{"formula": "the gas-phase dissociation AlF3(NHMe2)⁺ (in loosely held pieces) → AlF3⁺ + HNMe2", "xc": "ωB97M-V//ωB97X-D3(BJ)", "remark": "not checked against measurements; unsure, as CCSD(T) disagrees", "energy of dissociation at 0 K [eV]": 6.38}